Relaxed structures from a DFT study of the reaction N-H* + SiCl4 → N-SiCl3* + HCl (first ligand exchange) on AlN(10-10), with one NH2 on each top Al and one H on each top N

They can include metastable forms and reference structures, such as a clean host or a free molecule. Learned potentials proposed many of the starting structures, and made any amorphous part.

A slab (Al48Cl4H36N60Si), relaxed in r2SCAN+rVV10 with the first 72 atoms held:
149
Lattice="10.556 0 0 -4.6852 8.7729 0 0 0 30" pbc="T T F"
H 1.182 0.505 6
H 3.919 1.971 6
H 6.657 3.428 6
H -1.161 4.895 6
H 1.577 6.352 6
H 4.315 7.818 6
H 2.739 0.37 6.476
H 5.476 1.83 6.475
H 8.215 3.294 6.476
H 0.396 4.754 6.476
H 3.135 6.218 6.476
H 5.872 7.679 6.476
N 1.778 0.233 6.77
N 4.515 1.695 6.77
N 7.253 3.156 6.771
N -0.566 4.62 6.77
N 2.173 6.081 6.771
N 4.91 7.544 6.77
H 8.093 1.277 7.665
H 0.274 2.738 7.665
H 3.012 4.201 7.665
H 5.75 5.662 7.665
H -2.068 7.125 7.665
H 0.67 8.586 7.665
Al 1.391 0.721 8.49
Al 4.128 2.183 8.49
Al 6.866 3.645 8.49
Al -0.952 5.107 8.49
Al 1.786 6.569 8.49
Al 4.524 8.031 8.49
N 8.298 0.921 8.607
N 0.48 2.384 8.607
N 3.218 3.846 8.607
N 5.956 5.308 8.607
N -1.863 6.77 8.607
N 0.875 8.232 8.607
N 3.023 0.95 9.423
N 5.761 2.412 9.423
N -2.057 3.875 9.423
N 0.681 5.337 9.423
N 3.418 6.799 9.423
N -4.4 8.261 9.423
Al 6.633 0.752 9.457
Al 9.371 2.214 9.457
Al 1.553 3.676 9.457
Al 4.29 5.138 9.457
Al 7.028 6.6 9.457
Al -0.79 8.062 9.457
Al 0.003 0.001 11.213
N 6.924 0.212 11.232
Al 2.741 1.463 11.213
N -0.894 1.674 11.232
Al 5.479 2.925 11.213
N 1.843 3.136 11.232
Al -2.339 4.387 11.213
N 4.581 4.598 11.232
Al 0.398 5.849 11.213
N -3.237 6.06 11.232
Al 3.136 7.311 11.213
N -0.499 7.522 11.232
Al 5.278 0.001 12.131
N 1.648 0.213 12.116
Al 8.016 1.463 12.131
N 4.386 1.676 12.116
Al 0.198 2.925 12.131
N 7.124 3.138 12.116
Al 2.936 4.387 12.131
N -0.694 4.6 12.116
Al 5.673 5.849 12.131
N 2.043 6.062 12.116
Al -2.145 7.311 12.131
N 4.781 7.524 12.116
Al 1.37 0.733 13.91
N 8.297 0.944 13.919
Al 4.104 2.194 13.904
N 0.473 2.405 13.923
Al 6.849 3.66 13.905
N 3.209 3.867 13.919
Al -0.971 5.118 13.908
N 5.953 5.333 13.92
Al 1.764 6.577 13.905
N -1.867 6.792 13.919
Al 4.508 8.044 13.905
N 0.869 8.252 13.918
Al 6.649 0.73 14.799
N 3.019 0.944 14.81
Al -1.169 2.193 14.829
N 5.755 2.402 14.797
Al 1.564 3.653 14.829
N -2.063 3.867 14.806
Al 4.304 5.117 14.816
N 0.675 5.333 14.811
Al -3.511 6.585 14.825
N 3.412 6.792 14.796
Al -0.778 8.04 14.82
N -4.409 8.26 14.813
Al -0.001 0.024 16.599
N 6.93 0.202 16.594
Al 2.715 1.482 16.59
N 9.642 1.669 16.63
Al 5.461 2.962 16.563
N 1.832 3.128 16.614
Al -2.35 4.417 16.584
N 4.576 4.6 16.6
Al 0.381 5.862 16.594
N -3.227 6.072 16.608
Al 3.135 7.316 16.571
N -0.492 7.53 16.615
N 1.669 0.187 17.441
N 4.4 1.663 17.418
N 7.122 3.126 17.414
N -0.685 4.569 17.428
N 2.054 6.044 17.422
N 4.792 7.508 17.42
Al 5.297 0.001 17.468
Al 7.985 1.46 17.491
Al 2.939 4.356 17.549
Al 5.69 5.825 17.535
Al 0.2 2.898 17.579
Al -2.133 7.289 17.57
H 1.433 0.587 18.368
H 4.33 1.969 18.394
H 6.915 3.502 18.354
H -0.851 4.963 18.367
H 2.007 6.316 18.408
H 4.594 7.678 18.412
N 5.998 5.305 19.24
N -1.791 6.683 19.249
N 0.493 2.27 19.258
N 3.026 3.981 19.307
N 0.817 8.448 19.334
N 8.032 1.108 19.368
H 8.896 0.637 19.635
H -2.412 5.962 19.601
H 0.725 7.456 19.554
H 1.271 2.764 19.693
H 5.272 4.729 19.651
H 4.655 0.06 19.756
H 8.135 2.03 19.798
H 3.48 3.215 19.784
H 6.225 5.997 19.944
H -0.195 2.126 19.984
H 2.916 4.723 19.987
H -1.513 7.233 20.052
Cl 3.231 7.174 20.359
Cl 5.651 2.243 20.583
Si 6.775 0.318 20.679
Cl 0.769 8.203 22.14
Cl 8.146 1.024 22.185

A slab (Al48Cl4H36N60Si), relaxed in r2SCAN+rVV10 with the first 72 atoms held:
149
Lattice="10.556 0 0 -4.6852 8.7729 0 0 0 30" pbc="T T F"
H 1.182 0.505 6
H 3.919 1.971 6
H 6.657 3.428 6
H -1.161 4.895 6
H 1.577 6.352 6
H 4.315 7.818 6
H 2.739 0.37 6.476
H 5.476 1.83 6.475
H 8.215 3.294 6.476
H 0.396 4.754 6.476
H 3.135 6.218 6.476
H 5.872 7.679 6.476
N 1.778 0.233 6.77
N 4.515 1.695 6.77
N 7.253 3.156 6.771
N -0.566 4.62 6.77
N 2.173 6.081 6.771
N 4.91 7.544 6.77
H 8.093 1.277 7.665
H 0.274 2.738 7.665
H 3.012 4.201 7.665
H 5.75 5.662 7.665
H -2.068 7.125 7.665
H 0.67 8.586 7.665
Al 1.391 0.721 8.49
Al 4.128 2.183 8.49
Al 6.866 3.645 8.49
Al -0.952 5.107 8.49
Al 1.786 6.569 8.49
Al 4.524 8.031 8.49
N 8.298 0.921 8.607
N 0.48 2.384 8.607
N 3.218 3.846 8.607
N 5.956 5.308 8.607
N -1.863 6.77 8.607
N 0.875 8.232 8.607
N 3.023 0.95 9.423
N 5.761 2.412 9.423
N -2.057 3.875 9.423
N 0.681 5.337 9.423
N 3.418 6.799 9.423
N -4.4 8.261 9.423
Al 6.633 0.752 9.457
Al 9.371 2.214 9.457
Al 1.553 3.676 9.457
Al 4.29 5.138 9.457
Al 7.028 6.6 9.457
Al -0.79 8.062 9.457
Al 0.003 0.001 11.213
N 6.924 0.212 11.232
Al 2.741 1.463 11.213
N -0.894 1.674 11.232
Al 5.479 2.925 11.213
N 1.843 3.136 11.232
Al -2.339 4.387 11.213
N 4.581 4.598 11.232
Al 0.398 5.849 11.213
N -3.237 6.06 11.232
Al 3.136 7.311 11.213
N -0.499 7.522 11.232
Al 5.278 0.001 12.131
N 1.648 0.213 12.116
Al 8.016 1.463 12.131
N 4.386 1.676 12.116
Al 0.198 2.925 12.131
N 7.124 3.138 12.116
Al 2.936 4.387 12.131
N -0.694 4.6 12.116
Al 5.673 5.849 12.131
N 2.043 6.062 12.116
Al -2.145 7.311 12.131
N 4.781 7.524 12.116
Al 1.366 0.731 13.905
N 8.294 0.943 13.919
Al 4.11 2.197 13.905
N 0.473 2.406 13.919
Al 6.846 3.657 13.909
N 3.217 3.87 13.919
Al -0.976 5.115 13.906
N 5.953 5.332 13.922
Al 1.769 6.58 13.905
N -1.869 6.79 13.918
Al 4.504 8.041 13.908
N 0.874 8.254 13.917
Al 6.652 0.733 14.82
N 3.019 0.94 14.797
Al 9.381 2.194 14.826
N 5.753 2.404 14.81
Al 1.569 3.656 14.816
N -2.067 3.873 14.813
Al 4.309 5.119 14.829
N 0.674 5.329 14.796
Al -3.513 6.579 14.829
N 3.409 6.793 14.81
Al -0.775 8.04 14.799
N -4.406 8.253 14.806
Al 10.538 0.024 16.584
N 6.917 0.211 16.614
Al 2.717 1.496 16.564
N 9.65 1.673 16.607
Al 5.474 2.955 16.59
N 1.849 3.142 16.6
Al 8.197 4.401 16.599
N 4.597 4.604 16.613
Al 0.392 5.85 16.571
N -3.219 6.075 16.63
Al 3.133 7.331 16.594
N -0.491 7.513 16.593
N 1.658 0.206 17.414
N 4.387 1.656 17.417
N 7.133 3.104 17.441
N -0.688 4.581 17.419
N 2.051 6.041 17.421
N 4.8 7.497 17.429
Al 0.211 2.898 17.535
Al 2.961 4.366 17.548
Al -2.123 7.334 17.492
Al 0.584 8.759 17.468
Al 8.029 1.44 17.57
Al 5.696 5.832 17.579
H 1.461 0.587 18.355
H 4.173 1.883 18.394
H 6.931 3.522 18.368
H -0.72 4.839 18.411
H 1.849 6.231 18.408
H 4.564 7.854 18.367
N 8.345 0.819 19.249
N 0.473 2.354 19.24
N 3.225 4.083 19.306
N 6.055 5.239 19.258
N 0.742 8.406 19.334
N -1.855 7.098 19.368
H 9.29 0.934 19.601
H -1.941 6.118 19.635
H 1.616 7.927 19.553
H 1.354 2.641 19.65
H 5.213 4.867 19.694
H 5.582 0.551 19.756
H 3.608 3.278 19.781
H -2.679 7.523 19.8
H -0.23 2.548 19.943
H 2.674 4.589 19.988
H 6.559 5.731 19.983
H 7.733 0.893 20.051
Cl 0.46 5.692 20.359
Cl 3.209 0.936 20.582
Si -0.499 7.706 20.679
Cl 0.973 8.313 22.139
Cl -1.846 6.956 22.185

A slab (Al48Cl4H36N60Si), relaxed in r2SCAN+rVV10 with the first 72 atoms held:
149
Lattice="10.556 0 0 -4.6852 8.7729 0 0 0 30" pbc="T T F"
H 1.182 0.505 6
H 3.919 1.971 6
H 6.657 3.428 6
H -1.161 4.895 6
H 1.577 6.352 6
H 4.315 7.818 6
H 2.739 0.37 6.476
H 5.476 1.83 6.475
H 8.215 3.294 6.476
H 0.396 4.754 6.476
H 3.135 6.218 6.476
H 5.872 7.679 6.476
N 1.778 0.233 6.77
N 4.515 1.695 6.77
N 7.253 3.156 6.771
N -0.566 4.62 6.77
N 2.173 6.081 6.771
N 4.91 7.544 6.77
H 8.093 1.277 7.665
H 0.274 2.738 7.665
H 3.012 4.201 7.665
H 5.75 5.662 7.665
H -2.068 7.125 7.665
H 0.67 8.586 7.665
Al 1.391 0.721 8.49
Al 4.128 2.183 8.49
Al 6.866 3.645 8.49
Al -0.952 5.107 8.49
Al 1.786 6.569 8.49
Al 4.524 8.031 8.49
N 8.298 0.921 8.607
N 0.48 2.384 8.607
N 3.218 3.846 8.607
N 5.956 5.308 8.607
N -1.863 6.77 8.607
N 0.875 8.232 8.607
N 3.023 0.95 9.423
N 5.761 2.412 9.423
N -2.057 3.875 9.423
N 0.681 5.337 9.423
N 3.418 6.799 9.423
N -4.4 8.261 9.423
Al 6.633 0.752 9.457
Al 9.371 2.214 9.457
Al 1.553 3.676 9.457
Al 4.29 5.138 9.457
Al 7.028 6.6 9.457
Al -0.79 8.062 9.457
Al 0.003 0.001 11.213
N 6.924 0.212 11.232
Al 2.741 1.463 11.213
N -0.894 1.674 11.232
Al 5.479 2.925 11.213
N 1.843 3.136 11.232
Al -2.339 4.387 11.213
N 4.581 4.598 11.232
Al 0.398 5.849 11.213
N -3.237 6.06 11.232
Al 3.136 7.311 11.213
N -0.499 7.522 11.232
Al 5.278 0.001 12.131
N 1.648 0.213 12.116
Al 8.016 1.463 12.131
N 4.386 1.676 12.116
Al 0.198 2.925 12.131
N 7.124 3.138 12.116
Al 2.936 4.387 12.131
N -0.694 4.6 12.116
Al 5.673 5.849 12.131
N 2.043 6.062 12.116
Al -2.145 7.311 12.131
N 4.781 7.524 12.116
Al 1.374 0.733 13.908
N 8.294 0.944 13.921
Al 4.106 2.193 13.909
N 0.478 2.406 13.916
Al 6.844 3.657 13.906
N 3.212 3.867 13.917
Al -0.973 5.12 13.906
N 5.949 5.33 13.916
Al 1.765 6.58 13.905
N -1.866 6.795 13.921
Al 4.504 8.044 13.904
N 0.869 8.253 13.922
Al 6.644 0.731 14.815
N 3.016 0.943 14.817
Al -1.165 2.198 14.812
N 5.754 2.403 14.806
Al 1.569 3.655 14.823
N -2.065 3.867 14.803
Al 4.304 5.114 14.82
N 0.674 5.331 14.806
Al -3.515 6.58 14.817
N 3.413 6.795 14.802
Al -0.774 8.041 14.834
N -4.407 8.258 14.806
Al -0.005 0.022 16.581
N 6.925 0.213 16.614
Al 2.726 1.487 16.597
N -0.885 1.681 16.604
Al 5.465 2.946 16.583
N 1.841 3.134 16.607
Al -2.352 4.42 16.581
N 4.58 4.59 16.601
Al 0.382 5.87 16.583
N -3.24 6.066 16.596
Al 3.12 7.326 16.575
N -0.489 7.531 16.628
N 1.651 0.196 17.442
N 4.392 1.661 17.436
N 7.145 3.11 17.425
N -0.688 4.584 17.426
N 2.058 6.031 17.403
N 4.786 7.504 17.416
Al 8.028 1.453 17.465
Al 0.217 2.929 17.549
Al 5.694 5.811 17.538
Al 5.288 0 17.569
Al 2.954 4.358 17.555
Al -2.133 7.282 17.551
H 1.493 0.457 18.419
H 4.302 1.949 18.42
H 6.898 3.435 18.37
H -0.933 4.971 18.354
H 1.986 6.315 18.382
H 4.703 7.698 18.414
N -1.939 6.673 19.239
N 8.402 1.085 19.32
N 0.305 2.444 19.326
N 3.088 4.088 19.324
N 5.9 5.419 19.274
H 0.762 7.198 19.287
N 0.896 8.205 19.286
H 9.39 1.388 19.529
H 8.245 0.142 19.669
H 1.242 2.278 19.683
H 3.727 3.497 19.838
H 5.099 5.085 19.794
H 6.743 5.204 19.78
H -2.769 6.695 19.818
H -1.178 6.931 19.849
H 7.76 1.641 19.905
H -0.055 3.155 19.959
H 2.433 4.494 19.981
Cl 5.655 2.137 20.385
Si 0.779 8.554 20.959
Cl 0.677 6.377 21.465
Cl 3.654 0.235 21.848
Cl 7.131 0.055 22.168

A slab (Al48Cl4H36N60Si), relaxed in r2SCAN+rVV10 with the first 72 atoms held:
149
Lattice="10.556 0 0 -4.6852 8.7729 0 0 0 30" pbc="T T F"
H 1.182 0.505 6
H 3.92 1.971 6
H 6.657 3.428 6
H -1.161 4.895 6
H 1.577 6.352 6
H 4.315 7.818 6
H 2.739 0.37 6.476
H 5.476 1.83 6.475
H 8.215 3.294 6.476
H 0.396 4.754 6.476
H 3.135 6.218 6.476
H 5.872 7.679 6.476
N 1.778 0.233 6.77
N 4.515 1.695 6.77
N 7.253 3.156 6.77
N -0.566 4.62 6.77
N 2.173 6.081 6.771
N 4.91 7.544 6.77
H 8.093 1.277 7.665
H 0.274 2.738 7.665
H 3.012 4.201 7.665
H 5.75 5.662 7.665
H -2.068 7.125 7.665
H 0.67 8.586 7.665
Al 1.391 0.721 8.49
Al 4.128 2.183 8.49
Al 6.866 3.645 8.49
Al -0.952 5.107 8.49
Al 1.786 6.569 8.49
Al 4.524 8.031 8.49
N 8.298 0.921 8.608
N 0.48 2.384 8.607
N 3.218 3.846 8.607
N 5.956 5.308 8.607
N -1.863 6.77 8.607
N 0.875 8.232 8.607
N 3.023 0.95 9.423
N 5.761 2.412 9.423
N -2.057 3.875 9.423
N 0.681 5.337 9.423
N 3.418 6.799 9.423
N -4.4 8.261 9.423
Al 6.633 0.752 9.457
Al 9.371 2.214 9.457
Al 1.553 3.676 9.457
Al 4.29 5.138 9.457
Al 7.028 6.6 9.457
Al -0.79 8.062 9.457
Al 0.003 0.001 11.213
N 6.924 0.212 11.232
Al 2.741 1.463 11.213
N -0.894 1.674 11.232
Al 5.479 2.925 11.213
N 1.844 3.136 11.232
Al -2.339 4.387 11.213
N 4.581 4.598 11.232
Al 0.398 5.849 11.213
N -3.237 6.06 11.232
Al 3.136 7.311 11.213
N -0.499 7.522 11.232
Al 5.278 0.001 12.131
N 1.648 0.214 12.116
Al 8.016 1.463 12.131
N 4.386 1.676 12.116
Al 0.198 2.925 12.131
N 7.124 3.138 12.116
Al 2.936 4.387 12.131
N -0.694 4.6 12.116
Al 5.673 5.849 12.131
N 2.043 6.062 12.116
Al -2.145 7.311 12.131
N 4.781 7.524 12.116
Al 1.369 0.732 13.905
N 8.295 0.944 13.919
Al 4.107 2.194 13.905
N 0.477 2.407 13.92
Al 6.845 3.656 13.905
N 3.215 3.869 13.92
Al -0.973 5.119 13.906
N 5.952 5.331 13.92
Al 1.764 6.581 13.906
N -1.866 6.793 13.92
Al 4.501 8.042 13.906
N 0.872 8.255 13.92
Al 6.65 0.732 14.821
N 3.015 0.942 14.802
Al -1.168 2.194 14.822
N 5.753 2.405 14.802
Al 1.569 3.657 14.822
N -2.065 3.868 14.805
Al 4.307 5.119 14.822
N 0.673 5.33 14.807
Al -3.511 6.58 14.823
N 3.409 6.792 14.807
Al -0.773 8.042 14.822
N 6.147 8.253 14.804
Al 10.541 0.021 16.579
N 6.933 0.218 16.61
Al 2.722 1.485 16.576
N -0.887 1.681 16.611
Al 5.461 2.947 16.575
N 1.849 3.145 16.612
Al 8.2 4.408 16.58
N 4.589 4.607 16.611
Al 0.382 5.868 16.584
N -3.228 6.068 16.613
Al 3.119 7.33 16.583
N -0.491 7.528 16.611
N 1.651 0.192 17.423
N 4.388 1.654 17.42
N 7.125 3.115 17.424
N -0.691 4.576 17.434
N 2.047 6.038 17.439
N 4.785 7.501 17.432
Al 8.035 1.455 17.541
Al 0.217 2.912 17.546
Al 2.958 4.373 17.545
Al 5.695 5.837 17.546
Al -2.125 7.305 17.543
Al 0.612 8.766 17.537
H 1.446 0.551 18.365
H 4.179 2.008 18.362
H 6.918 3.475 18.365
H -0.899 4.934 18.375
H 1.844 6.391 18.383
H 4.578 7.855 18.374
N 8.418 0.976 19.263
N 0.608 2.407 19.26
N 3.357 3.859 19.255
N 6.092 5.339 19.26
N -1.743 6.825 19.265
N 0.986 8.296 19.265
H 4.321 3.991 19.542
H 9.382 1.078 19.559
H 1.562 2.563 19.57
H 7.05 5.489 19.561
H -0.785 6.972 19.565
H 1.945 8.461 19.557
H 7.829 1.25 20.039
H -0.005 2.63 20.031
H 2.772 4.136 20.032
H 5.487 5.555 20.04
H -2.344 7.093 20.034
H 0.384 8.611 20.015
Cl 0.68 5.222 21.377
Cl 3.501 6.957 21.502
Si 1.789 6.505 22.479
Cl 0.736 8.199 22.832
Cl 2.243 5.636 24.249

A slab (Al48Cl3H35N60Si), relaxed in r2SCAN+rVV10 with the first 72 atoms held:
147
Lattice="10.556 0 0 -4.6852 8.7729 0 0 0 30" pbc="T T F"
H 1.182 0.505 6
H 3.919 1.971 6
H 6.657 3.428 6
H -1.161 4.895 6
H 1.577 6.352 6
H 4.315 7.818 6
H 2.739 0.37 6.476
H 5.476 1.83 6.475
H 8.215 3.294 6.476
H 0.396 4.754 6.476
H 3.135 6.218 6.476
H 5.872 7.679 6.476
N 1.778 0.233 6.77
N 4.515 1.695 6.77
N 7.253 3.156 6.771
N -0.566 4.62 6.77
N 2.173 6.081 6.771
N 4.91 7.544 6.77
H 8.093 1.277 7.665
H 0.274 2.738 7.665
H 3.012 4.201 7.665
H 5.75 5.662 7.665
H -2.068 7.125 7.665
H 0.67 8.586 7.665
Al 1.391 0.721 8.49
Al 4.128 2.183 8.49
Al 6.866 3.645 8.49
Al -0.952 5.107 8.49
Al 1.786 6.569 8.49
Al 4.524 8.031 8.49
N 8.298 0.921 8.607
N 0.48 2.384 8.607
N 3.218 3.846 8.607
N 5.956 5.308 8.607
N -1.863 6.77 8.607
N 0.875 8.232 8.607
N 3.023 0.95 9.423
N 5.761 2.412 9.423
N -2.057 3.875 9.423
N 0.681 5.337 9.423
N 3.418 6.799 9.423
N -4.4 8.261 9.423
Al 6.633 0.752 9.457
Al 9.371 2.214 9.457
Al 1.553 3.676 9.457
Al 4.29 5.138 9.457
Al 7.028 6.6 9.457
Al -0.79 8.062 9.457
Al 0.003 0.001 11.213
N 6.924 0.212 11.232
Al 2.741 1.463 11.213
N -0.894 1.674 11.232
Al 5.479 2.925 11.213
N 1.843 3.136 11.232
Al -2.339 4.387 11.213
N 4.581 4.598 11.232
Al 0.398 5.849 11.213
N -3.237 6.06 11.232
Al 3.136 7.311 11.213
N -0.499 7.522 11.232
Al 5.278 0.001 12.131
N 1.648 0.213 12.116
Al 8.016 1.463 12.131
N 4.386 1.676 12.116
Al 0.198 2.925 12.131
N 7.124 3.138 12.116
Al 2.936 4.387 12.131
N -0.694 4.6 12.116
Al 5.673 5.849 12.131
N 2.043 6.062 12.116
Al -2.145 7.311 12.131
N 4.781 7.524 12.116
Al 1.367 0.729 13.903
N 8.296 0.943 13.918
Al 4.106 2.193 13.903
N 0.473 2.405 13.921
Al 6.849 3.661 13.902
N 3.212 3.868 13.921
Al -0.973 5.118 13.909
N 5.958 5.336 13.921
Al 1.764 6.579 13.905
N -1.862 6.793 13.926
Al 4.504 8.041 13.905
N 0.869 8.252 13.916
Al 6.647 0.731 14.804
N 3.014 0.935 14.795
Al 9.383 2.192 14.828
N 5.758 2.406 14.79
Al 1.564 3.657 14.822
N -2.064 3.868 14.811
Al 4.309 5.122 14.817
N 0.67 5.333 14.813
Al -3.506 6.583 14.833
N 3.408 6.791 14.799
Al -0.768 8.039 14.83
N -4.408 8.255 14.807
Al 10.54 0.019 16.586
N 6.914 0.206 16.588
Al 2.71 1.481 16.562
N 9.649 1.675 16.624
Al 5.467 2.959 16.557
N 1.835 3.137 16.607
Al 8.199 4.406 16.588
N 4.598 4.611 16.599
Al 0.394 5.865 16.594
N -3.207 6.073 16.627
Al 3.122 7.323 16.577
N -0.466 7.534 16.641
N 1.652 0.188 17.429
N 4.377 1.675 17.376
N 7.127 3.108 17.433
N -0.69 4.577 17.438
N 2.058 6.029 17.432
N 4.788 7.491 17.41
Al 5.297 0.043 17.517
Al 8.004 1.425 17.534
Al 2.969 4.351 17.534
Al 0.212 2.899 17.551
Al 5.703 5.839 17.55
Al -2.106 7.313 17.575
H 4.119 2.085 18.293
H 1.439 0.559 18.366
H 6.907 3.455 18.377
H -0.866 4.863 18.404
H 1.953 6.293 18.422
H 4.601 7.825 18.363
N 8.21 0.809 19.239
N 3.388 3.745 19.205
N 0.525 2.397 19.264
N 6.046 5.361 19.272
N -1.695 7.056 19.328
N 5.67 0.119 19.416
H 4.319 3.999 19.526
H 9.161 0.94 19.575
H 1.46 2.444 19.647
H 6.985 5.554 19.605
H 5.368 1.067 19.651
H -0.94 6.523 19.737
H 0.284 8.32 19.893
H -0.125 2.458 20.035
H 2.768 3.925 19.985
H 5.422 5.656 20.016
H -2.315 7.331 20.079
Si 2.648 8.766 20.457
Cl 2.161 6.657 20.619
Cl 4.498 8.352 21.602
Cl 6.435 1.077 22.002

A slab (Al48Cl3H35N60Si), relaxed in r2SCAN+rVV10 with the first 72 atoms held:
147
Lattice="10.556 0 0 -4.6852 8.7729 0 0 0 30" pbc="T T F"
H 1.182 0.505 6
H 3.919 1.971 6
H 6.657 3.428 6
H -1.161 4.895 6
H 1.577 6.352 6
H 4.315 7.818 6
H 2.739 0.37 6.476
H 5.476 1.83 6.475
H 8.215 3.294 6.476
H 0.396 4.754 6.476
H 3.135 6.218 6.476
H 5.872 7.679 6.476
N 1.778 0.233 6.77
N 4.515 1.695 6.77
N 7.253 3.156 6.771
N -0.566 4.62 6.77
N 2.173 6.081 6.771
N 4.91 7.544 6.77
H 8.093 1.277 7.665
H 0.274 2.738 7.665
H 3.012 4.201 7.665
H 5.75 5.662 7.665
H -2.068 7.125 7.665
H 0.67 8.586 7.665
Al 1.391 0.721 8.49
Al 4.128 2.183 8.49
Al 6.866 3.645 8.49
Al -0.952 5.107 8.49
Al 1.786 6.569 8.49
Al 4.524 8.031 8.49
N 8.298 0.921 8.607
N 0.48 2.384 8.607
N 3.218 3.846 8.607
N 5.956 5.308 8.607
N -1.863 6.77 8.607
N 0.875 8.232 8.607
N 3.023 0.95 9.423
N 5.761 2.412 9.423
N -2.057 3.875 9.423
N 0.681 5.337 9.423
N 3.418 6.799 9.423
N -4.4 8.261 9.423
Al 6.633 0.752 9.457
Al 9.371 2.214 9.457
Al 1.553 3.676 9.457
Al 4.29 5.138 9.457
Al 7.028 6.6 9.457
Al -0.79 8.062 9.457
Al 0.003 0.001 11.213
N 6.924 0.212 11.232
Al 2.741 1.463 11.213
N -0.894 1.674 11.232
Al 5.479 2.925 11.213
N 1.843 3.136 11.232
Al -2.339 4.387 11.213
N 4.581 4.598 11.232
Al 0.398 5.849 11.213
N -3.237 6.06 11.232
Al 3.136 7.311 11.213
N -0.499 7.522 11.232
Al 5.278 0.001 12.131
N 1.648 0.213 12.116
Al 8.016 1.463 12.131
N 4.386 1.676 12.116
Al 0.198 2.925 12.131
N 7.124 3.138 12.116
Al 2.936 4.387 12.131
N -0.694 4.6 12.116
Al 5.673 5.849 12.131
N 2.043 6.062 12.116
Al -2.145 7.311 12.131
N 4.781 7.524 12.116
Al 1.37 0.731 13.905
N 8.294 0.942 13.92
Al 4.106 2.194 13.907
N 0.478 2.407 13.918
Al 6.844 3.656 13.904
N 3.214 3.869 13.92
Al -0.973 5.117 13.906
N 5.951 5.331 13.917
Al 1.763 6.582 13.905
N -1.863 6.794 13.923
Al 4.503 8.042 13.906
N 0.871 8.256 13.922
Al 6.649 0.733 14.822
N 3.014 0.941 14.807
Al -1.167 2.193 14.818
N 5.753 2.406 14.805
Al 1.569 3.657 14.822
N 8.489 3.864 14.8
Al 4.307 5.12 14.82
N 0.674 5.333 14.806
Al -3.511 6.579 14.82
N 3.407 6.793 14.806
Al -0.772 8.043 14.828
N -4.406 8.252 14.804
Al -0.008 0.017 16.581
N 6.922 0.221 16.618
Al 2.715 1.482 16.581
N -0.882 1.676 16.602
Al 5.465 2.952 16.578
N 1.849 3.144 16.61
Al 8.199 4.402 16.577
N 4.59 4.609 16.607
Al 0.378 5.869 16.581
N -3.23 6.062 16.604
Al 3.118 7.336 16.578
N -0.483 7.538 16.629
N 1.658 0.177 17.439
N 4.378 1.672 17.423
N 7.131 3.107 17.435
N -0.69 4.572 17.413
N 2.042 6.046 17.433
N 4.783 7.499 17.421
Al 5.285 0.024 17.542
Al 8.047 1.447 17.542
Al 0.215 2.916 17.541
Al 2.959 4.376 17.539
Al 5.695 5.839 17.544
Al -2.125 7.279 17.549
H 1.454 0.538 18.38
H 4.16 2.047 18.357
H 6.918 3.463 18.377
H -0.916 4.936 18.351
H 1.884 6.335 18.402
H 4.581 7.842 18.369
N 8.452 0.897 19.242
N -1.702 6.668 19.225
N 0.585 2.425 19.256
N 3.346 3.931 19.253
N 6.082 5.364 19.256
N 0.999 8.513 19.338
H 2.02 8.413 19.419
H 9.438 0.974 19.478
H -0.76 6.895 19.528
H 1.539 2.547 19.575
H 4.303 4.012 19.577
H 7.042 5.421 19.57
H 7.947 1.284 20.029
H -0.029 2.659 20.025
H 2.734 4.07 20.044
H 5.481 5.58 20.039
H -2.3 6.913 20.003
Si 5.159 0.357 20.804
Cl 3.15 0.725 20.854
Cl 6.011 2.174 21.297
Cl 0.926 7.866 22.346
